BaYCo4P4 [P4/mmm], at 3 GPa by PBEsol → bulk elastic modulus 137 GPa
Lu3ZrAs4 [Cmmm] by PBEsol → bulk elastic modulus 97 GPa
rhombohedral NaRhS2 (sodium rhodium sulfide) [No. 160] by PBEsol → bulk elastic modulus 73 GPa
monoclinic SeSn6Te5 [No. 12] by PBEsol → bulk elastic modulus 48 GPa
tetragonal CaAgTe2 (calcium silver telluride) [No. 123] by SevenNet-l3i5 (machine-learned potential) → bulk elastic modulus 35 GPa
trigonal Cd-Zn-Bi compound CdZn2Bi2 [No. 164] by PBEsol → bulk elastic modulus 49 GPa
Rb2SiH6 [Fm-3m], on the lattice of Cs2SiH6 by r2SCAN → bulk elastic modulus 9 GPa
tetragonal Ta-V compound Ta2V [No. 139] by HSE12 → bulk elastic modulus 203 GPa